CuAlTe2, 2D form, +6% uniaxial strain in its plane, at right angles to a shortest lattice vector by HSEsol -> E_vac − E_VBM 5.11 eV
LiBiCl4, 2D form, -0.75% biaxial strain in its plane by HSE06@PBE -> E_vac − E_VBM 8.20 eV
H2MnO2, 2D form by DFT-r2SCAN -> E_vac − E_VBM 2.13 eV
HfSTe, 2D form by DFT-r2SCAN -> E_vac − E_VBM 4.91 eV